{"formula": "RhSn", "sg": "P-62m", "xc": "phonons alone in r²SCAN, at 300 K", "electron mean free path λ at 300 K (r2SCAN) [nm]": 26.0}
{"formula": "BeAlBS4", "sg": "I-4", "xc": "r2SCAN meta-GGA", "mean atomic volume [Å³/atom]": 16}